First-principles data

We ran DFT-PBEsol on monoclinic CuCdSr₄P₂As₂ (Pm) and found that its enthalpy of formation is -0.8 eV/atom.
When cubic InAgMg (F4̄3m) is calculated with PET-OMAD-S (machine-learned potential), the enthalpy of formation is -0.1 eV/atom.
When CrIn4 (Im-3m) is calculated with GAM, the D(E) averaged from about 0.2 eV below to about 0.2 eV above EF is 0.137 states/eV per atom.
We ran hybrid DFT (HSE06) on hexagonal CoTiGe (P6₃/mmc) (remark: doubtful: a missing or small moment may come from starting with too little spin, or none; without LO-TO splitting) and found that its highest optical phonon frequency at Γ is 384 cm⁻¹.
When MgNbRuIr (F-43m) is calculated with PET-OMAD-S (machine-learned potential), the enthalpy of formation is -0.4 eV/atom.
We ran PET-OMAD-S (machine-learned potential) on TiV5C4N2 (C2) and found that its transverse elastic wave velocity in the polycrystal is 5.380 km/s and its Debye temperature (elastic) is 859.9 K.
When rhombohedral VSr₃PO₈ (R3m) is calculated with DFT-PBEsol (remark: doubtful), the electron effective mass is 5.43 mₑ.
We ran hybrid DFT (HSE06) on Nb2AlC (R3m) (remark: doubtful: it includes the strain energy of another functional's geometry) and found that its enthalpy of formation is -0.7 eV/atom.
We ran r2SCAN+D3(BJ) on VNO2F6 (Cmmm) and found that its enthalpy of formation is -2.0 eV/atom.
We ran HISS on YFe2GeSi (I4mm) (remark: doubtful: it relaxed to a cell whose proportions differ from the given one's by over 8%) and found that its D(E) averaged from about 0.2 eV below to about 0.2 eV above EF is 0.231 states/eV per atom, its spin polarisation of the electronic states near the Fermi level is -30.91 % and its max. atomic spin moment ms is 3.075 μ_B.
We ran r2SCAN+D3(BJ) on rhombohedral MgCaSbCl (R3̄m) and found that its electron effective mass is 0.35 mₑ.
We ran HISS on hexagonal Ru₂Si (P6̄2m) (on the lattice of Co2Si) and found that its theoretical energy band gap is 0.0 eV.